Formula & Symmetry & Case & Method & Result \\
\hline
PtAu & Pm-3m & - & LDA & density of states within about 0.2 eV of the Fermi energy 0.710 states/eV per atom; avg. Fermi velocity v$_F$ 4.585 10⁵ m/s \\
YScAlN$_3$ & P3m1 & +1.5% (0001) biaxial strain & GW (G0W0 from PBE) & calculated bandgap 1.11 eV \\